DFT results

At the r²SCAN+rVV10 level, In2TeSe (R3m) (at 2 GPa) shows a volume of 30.6 Å³/atom.
At the HSE06@PBE level, Sr$_{2}$PdO$_{3}$ (Immm, #71) (+1.2% (001) biaxial strain) shows a calculated smallest direct gap of 2.081 eV.
According to PBE, SnSiO4 (C2) has a mean electron effective mass of 0.64 m_e.
At the PBE level, YBiV$_{2}$O$_{8}$ (I-4, #82) shows a formation energy of -2.46 eV/atom.
At the PBEsol level, Ba$_{2}$ZnAs$_{2}$ (Ibam, #72) shows a formation energy of -0.97 eV/atom.
At the PBE level, CoPt$_{2}$Si$_{6}$ (I4/mmm, #139) shows a lowest optical phonon at the zone centre (negative if imaginary) of 80.44 cm⁻¹.
At the r2SCAN level, Cd2SSe (R3m) (+1.5% biaxial strain in the (0001) plane) shows a hole mass (harmonic mean over directions) of 0.284 m_e, an energy relative to the unstrained cell of 3.149 meV/atom and a mean in-plane stress, positive in tension of 1.359 GPa.
According to PBE, FePtPdNi (Pmmm) (-3.6% biaxial strain in the (010) plane) has a longest distance from Pd to its first shell of neighbours of 2.735 Å and a strain normal to the (010) plane of 4.000 %.
At the r2SCAN level, Pt$_{3}$Zn$_{3}$Sn$_{2}$ (Pmm2, #25) (-1% uniaxial strain parallel to [100]) shows a density of states within about 0.2 eV of the Fermi level of 0.302 states/eV per atom, an energy relative to the unstrained cell of 0.180 meV/atom and a uniaxial stress, positive in tension of -0.368 GPa.
According to r2SCAN, HfSnO$_{4}$ (P-4m2, #115) has a volume of 11.2 Å³/atom.
At the CHGNet 0.3.0 (machine-learned potential) level, SnGeSTe (R3m, #160) shows a volume of 26.5 Å³/atom.
At the PBE level, YIn$_{2}$N$_{3}$ (P-3m1, #164) shows a shear modulus (Hill average) of 84.39 GPa, a Young's modulus (Hill average) of 214.5 GPa, an elastic constant C11 of 298.6 GPa, an elastic constant C12 of 97.15 GPa and an elastic constant C13 of 80.47 GPa.